We ran r²SCAN+rVV10 with HSE06 band edges on a Bi$_2$S$_3$(100) (Pnma)/Si$_3$N$_4$(10$\bar{1}$0) (P6$_3$/m) heterostructure and found that its VBM of Bi$_2$S$_3$ relative to Si$_3$N$_4$ is 0.312 eV and its CBM of Bi$_2$S$_3$ relative to Si$_3$N$_4$ is -3.85 eV.
We ran r²SCAN+rVV10 with HSE06 band edges on Pnma SrZrO3(001) on Fm-3m RbBr(110) and found that its VBM of SrZrO$_3$ relative to RbBr is 1.03 eV and its CBM of SrZrO$_3$ relative to RbBr is 0.970 eV.
When a CaZn$_2$As$_2$(0001) (P$\bar{3}$m1)/GaAs(111)A (F$\bar{4}$3m) heterostructure, coincidence cell 2 is calculated with r²SCAN+rVV10 with HSE06 band edges, the VBM of CaZn$_2$As$_2$ relative to GaAs is 0.335 eV and the CBM of CaZn$_2$As$_2$ relative to GaAs is 0.243 eV.
We ran r²SCAN+rVV10 with HSE06 band edges on Fm-3m GeTe(100) on R-3m SrNiF6(11-20) and found that its VBM of GeTe relative to SrNiF$_6$ is 3.67 eV and its CBM of GeTe relative to SrNiF$_6$ is 0.119 eV.
We ran r²SCAN+rVV10 with HSE06 band edges on a NdOBr(001) (P4/nmm)/ErAuSn(100) (F$\bar{4}$3m) heterostructure (remark: 4f levels left out) and found that its VBM of NdOBr relative to ErAuSn is -4.39 eV and its CBM of NdOBr relative to ErAuSn is 1.08 eV.
We ran r²SCAN+rVV10 with HSE06 band edges on P4/nmm BaHI(001) on Pnma ScAlO3(100) and found that its VBM of BaHI relative to ScAlO$_3$ is 2.38 eV and its CBM of BaHI relative to ScAlO$_3$ is -0.666 eV.
We ran r²SCAN+rVV10 with HSE06 band edges on a CaSe(100) (Fm$\bar{3}$m)/MgGeAs$_2$(001) (I$\bar{4}$2d) heterostructure and found that its VBM of CaSe relative to MgGeAs$_2$ is -1.15 eV and its CBM of CaSe relative to MgGeAs$_2$ is 0.179 eV.
We ran r²SCAN+rVV10 with HSE06 band edges on a MnTe(0001) (P6$_3$/mmc)/ZnSe(111)B (F$\bar{4}$3m) heterostructure, coincidence cell 2 and found that its VBM of MnTe relative to ZnSe is -0.496 eV and its CBM of MnTe relative to ZnSe is -1.77 eV.
When an InF$_3$(01$\bar{1}$2) (R$\bar{3}$c)/RbErS$_2$(10$\bar{1}$4) (R$\bar{3}$m) heterostructure is calculated with r²SCAN+rVV10 with HSE06 band edges (remark: 4f levels left out), the VBM of InF$_3$ relative to RbErS$_2$ is -5.90 eV and the CBM of InF$_3$ relative to RbErS$_2$ is -2.62 eV.
When a HfS$_2$(0001) (P$\bar{3}$m1)/6H SiC(0001)B heterostructure is calculated with r²SCAN+rVV10 with HSE06 band edges, the VBM of HfS$_2$ relative to SiC is -0.689 eV and the CBM of HfS$_2$ relative to SiC is -1.76 eV.
When a RbBr(100) (Fm$\bar{3}$m)/SnO$_2$(100) (P4$_2$/mnm) heterostructure is calculated with r²SCAN+rVV10 with HSE06 band edges, the VBM of RbBr relative to SnO$_2$ is 0.464 eV and the CBM of RbBr relative to SnO$_2$ is 2.97 eV.
We ran r²SCAN+rVV10 with HSE06 band edges on a GaN(11$\bar{2}$0) (P6$_3$mc)/KF(100) (Fm$\bar{3}$m) heterostructure and found that its VBM of GaN relative to KF is 4.36 eV and its CBM of GaN relative to KF is -0.844 eV.
We ran r²SCAN+rVV10 with HSE06 band edges on Pn-3m Cu2O(110) on F-43m InP(110) and found that its VBM of Cu$_2$O relative to InP is -0.0209 eV and its CBM of Cu$_2$O relative to InP is 0.549 eV.
We ran r²SCAN+rVV10 with HSE06 band edges on a LaN(100) (Fm$\bar{3}$m)/La$_2$Hf$_2$O$_7$(110) (Fd$\bar{3}$m) heterostructure and found that its VBM of LaN relative to La$_2$Hf$_2$O$_7$ is 2.87 eV and its CBM of LaN relative to La$_2$Hf$_2$O$_7$ is -2.39 eV.
We ran r²SCAN+rVV10 with HSE06 band edges on a BaSe(100) (Fm$\bar{3}$m)/PbS(100) (Fm$\bar{3}$m) heterostructure and found that its VBM of BaSe relative to PbS is -1.03 eV and its CBM of BaSe relative to PbS is 1.19 eV.
When a PrN(100) (Fm$\bar{3}$m)/FeAs$_2$(101) (Pnnm) heterostructure is calculated with r²SCAN+rVV10 with HSE06 band edges (remark: 4f levels left out), the VBM of PrN relative to FeAs$_2$ is -0.345 eV and the CBM of PrN relative to FeAs$_2$ is -1.25 eV.
We ran r²SCAN+rVV10 with HSE06 band edges on a Ca$_2$ZnN$_2$(001) (I4/mmm)/AlInAs$_2$(100) (P$\bar{4}$m2) [zincblende (110)] heterostructure and found that its VBM of Ca$_2$ZnN$_2$ relative to AlInAs$_2$ is 0.918 eV and its CBM of Ca$_2$ZnN$_2$ relative to AlInAs$_2$ is 1.12 eV.
We ran r²SCAN+rVV10 with HSE06 band edges on a Rb$_2$PtC$_2$(10$\bar{1}$0) (P$\bar{3}$m1)/Ag$_2$BaS$_2$(0001) (P$\bar{3}$m1) heterostructure and found that its VBM of Rb$_2$PtC$_2$ relative to Ag$_2$BaS$_2$ is 1.13 eV and its CBM of Rb$_2$PtC$_2$ relative to Ag$_2$BaS$_2$ is 0.633 eV.
We ran r²SCAN+rVV10 with HSE06 band edges on a KLaTe$_2$(0001) (R$\bar{3}$m)/La$_4$Ti$_3$O$_{12}$(0001) (R$\bar{3}$) heterostructure and found that its VBM of KLaTe$_2$ relative to La$_4$Ti$_3$O$_{12}$ is 2.30 eV and its CBM of KLaTe$_2$ relative to La$_4$Ti$_3$O$_{12}$ is -0.239 eV.
We ran r²SCAN+rVV10 with HSE06 band edges on a GdGaO$_3$(110) (Pnma)/Al$_2$O$_3$(01$\bar{1}$2) (R$\bar{3}$c) heterostructure (remark: 4f levels left out) and found that its VBM of GdGaO$_3$ relative to Al$_2$O$_3$ is -0.216 eV and its CBM of GdGaO$_3$ relative to Al$_2$O$_3$ is -2.59 eV.
We ran r²SCAN+rVV10 with HSE06 band edges on I4/mmm Bi2O2Se(103) on Fd-3m Si(110), fit 2 and found that its VBM of Bi$_2$O$_2$Se relative to Si is -0.114 eV and its CBM of Bi$_2$O$_2$Se relative to Si is -0.281 eV.
When a MgV$_2$O$_6$(001) (C2/m)/ThO$_2$(110) (Fm$\bar{3}$m) heterostructure is calculated with r²SCAN+rVV10 with HSE06 band edges, the VBM of MgV$_2$O$_6$ relative to ThO$_2$ is -0.107 eV and the CBM of MgV$_2$O$_6$ relative to ThO$_2$ is -2.16 eV.
When a LaN(100) (Fm$\bar{3}$m)/GaP(110) (F$\bar{4}$3m) heterostructure is calculated with r²SCAN+rVV10 with HSE06 band edges, the VBM of LaN relative to GaP is 0.0774 eV and the CBM of LaN relative to GaP is -1.49 eV.
We ran r²SCAN+rVV10 with HSE06 band edges on Fd-3m Si(110) on Fd-3m La2Zr2O7(110) and found that its VBM of Si relative to La$_2$Zr$_2$O$_7$ is 3.33 eV and its CBM of Si relative to La$_2$Zr$_2$O$_7$ is -1.10 eV.